Simulation summary

Q: What does r²SCAN+rVV10 give for a surface O atom (bonded to 3 In, and to Zn of the adsorbate; 0.4 Å below the adsorbate-free surface's top heavy atom) beside the adsorbed product of the step O-ZnEt* + H2O → O-Zn(OH)* + C2H6 (earlier: ZnEt2 binds at O-H and loses Et as C2H6) on hydroxylated (111)-oriented slab of bixbyite In₂O₃ with 3.4 bridged OH groups per nm² (0.56 nm⁻² coverage) (remark: the product may have lower forms)?
A: The shortest O–In bond is 2.15 Å, the length of the longest oxygen–indium bond is 2.30 Å and the surface–adsorbate O–Zn bond length is 1.91 Å.